First-principles data

| formula | case | method | remark | charge transition level (CTL) 0/-1 with the β-Ga2O3 VBM set to zero [eV] |
|---|---|---|---|---|
| W on Ga's site with added H near the interface of amorphous Al2O3 on β-Ga2O3(-201) | 0.3 Å into the β-Ga2O3 from interface 1 | TASK | one site in one model; one charge is only metastable; includes a wider rearrangement of the stack; not checked against measurements | 4.35 |